Simulation summary

Calculations on half-Heusler TiCoAs in F-43m (ion: H, by: interstitial, charge: 0) with the learned potential PET-MAD (on structures that it relaxed and DFT didn't) yield a migration barrier for interstitial H in a neutral cell along the easiest path, by a learned potential of 0.63 eV and a migration barrier for interstitial H in a neutral cell in all three directions, by a learned potential of 0.63 eV.